Simulation summary

* SmRhH₆ (space group R-3m): r²SCAN formation energy -0.48 eV per atom
* W2Mo (space group P-3m1): r²SCAN formation energy 0.00 eV per atom
* La₂Au₄ZnGa₃ (space group P-4m2): r²SCAN formation energy -0.73 eV per atom
* VNi₂ (space group Cmcm): r²SCAN formation energy -0.18 eV per atom
* K₂CrNpTe₄ (space group P2/m): r2SCAN+rVV10 formation energy -1.05 eV per atom
* Tl3PaU3Te8 (space group R-3m): r2SCAN+rVV10 formation energy -0.85 eV per atom
* Cu₄MnTe₄ (space group I-42m): r²SCAN formation energy -0.18 eV per atom
* Sr₄Bi₂O (space group P2₁/m): r2SCAN+rVV10 formation energy -1.65 eV per atom
* La₄Sn₂C (space group I4/mmm): r²SCAN formation energy -0.69 eV per atom
* Mn3RuIr12 (space group P4/mmm): r²SCAN formation energy -0.19 eV per atom
* Mn2Te2Se (space group R-3m): r2SCAN+rVV10 formation energy -0.56 eV per atom
* Sr₂NiNbO₆ (space group C2/m): r2SCAN+U formation energy -2.72 eV per atom